Simulation summary

Task: estimate the LDA result for a two-dimensional structure of zirconium nitride bromide (ZrNBr) (strained +2% along both in-plane axes).
Answer: ionization energy 6.7 eV

Task: estimate the HSE06@PBE result for a two-dimensional structure of WMoSe$_{3}$Te (uniaxial ε = -1.5% along the shortest lattice translation) (remark: doubtful).
Answer: ionization energy 5.4 eV

Q: What does PBE give for a sheet of W2SeTe3 (remark: doubtful)?
A: The ionization energy is 4.6 eV.

Task: estimate the LAK result for a two-dimensional structure of MoW$_{3}$S$_{2}$Se$_{6}$ (strained +3% along both in-plane axes) (remark: doubtful).
Answer: ionization energy 5.3 eV

Q: What does r2SCAN give for a two-dimensional structure of Mo$_{2}$S$_{3}$Se (uniaxial ε = -0.75% along the shortest lattice translation) (remark: doubtful)?
A: The ionization energy is 5.8 eV.

Q: What does BLYP+D3 give for a sheet of Ga6TeSe3S2 (remark: doubtful)?
A: The ionization energy is 5.6 eV.

Task: estimate the PBE result for a two-dimensional structure of WMoSe$_{4}$ (uniaxially strained in-plane by +1.2%, normal to a shortest lattice vector).
Answer: ionization energy 5.1 eV

Task: estimate the rVV10 result for a sheet of PbSe (+1% uniaxial strain in its plane, at right angles to a shortest lattice vector).
Answer: ionization energy 4.6 eV

Q: What does LDA give for a two-dimensional structure of Ba$_{3}$SO$_{6}$?
A: The ionization energy is 4.7 eV.

Q: What does PBE+SOC give for a sheet of TiSnS4 (+3% biaxial strain in its plane)?
A: The ionization energy is 6.6 eV.

Task: estimate the PBE result for a two-dimensional structure of CrPSe$_{4}$ (strained +6% along both in-plane axes).
Answer: ionization energy 5.5 eV

Task: estimate the MS2 result for a two-dimensional structure of In$_{3}$GaSe$_{3}$S (remark: doubtful).
Answer: ionization energy 6.1 eV

Task: estimate the rVV10 result for a two-dimensional structure of chromium phosphorus tetrasulfide (CrPS$_{4}$).
Answer: ionization energy 5.8 eV

Q: What does HSE06 give for a two-dimensional structure of Zr$_{4}$S$_{4}$Te$_{3}$Se (in the unit cell of Sn$_{4}$S$_{4}$Te$_{3}$Se) (remark: doubtful)?
A: The ionization energy is 5.1 eV.

Task: estimate the vdW-DF-cx result for a two-dimensional structure of SnPt$_{2}$S$_{2}$Te$_{3}$Se (uniaxially strained by +2.4% along a shortest lattice vector, transverse dimensions unchanged) (remark: doubtful).
Answer: ionization energy 5.4 eV

Task: estimate the LDA result for a two-dimensional structure of Ge$_{2}$PBr (strained +2% along both in-plane axes).
Answer: ionization energy 5.8 eV

Task: estimate the HSE06@PBE result for a two-dimensional structure of antimony(III) selenide (Sb$_{2}$Se$_{3}$).
Answer: ionization energy 5.8 eV

Task: estimate the PBE result for a two-dimensional structure of GeSb$_{2}$SeTe$_{3}$ (uniaxial ε = +0.5% along the shortest lattice translation) (remark: doubtful: the k-points may have missed a band edge, or a crossing of bands).
Answer: ionization energy 4.9 eV

Task: estimate the r2SCAN result for a two-dimensional structure of AsSbSeTe$_{2}$ (remark: doubtful).
Answer: ionization energy 5.7 eV

Task: estimate the PBE result for a sheet of SnPtS2Se2.
Answer: ionization energy 5.9 eV

Q: What does PBE+SOC give for a two-dimensional structure of MoSSe (strained +1% along both in-plane axes) (remark: doubtful)?
A: The ionization energy is 5.2 eV.

Q: What does PBE give for a sheet of WMoS2Se2 (+3.2% biaxial strain in its plane) (remark: doubtful)?
A: The ionization energy is 5.2 eV.

Task: estimate the r2SCAN result for a sheet of GeS (+0.75% biaxial strain in its plane).
Answer: ionization energy 5.4 eV

Q: What does PBEsol give for a two-dimensional structure of BiSb$_{3}$Te$_{6}$?
A: The ionization energy is 5.1 eV.